First-principles data

La4Sb3P [Pm-3m] by GGA-PBE => cell volume per atom 33.4 Å^3/atom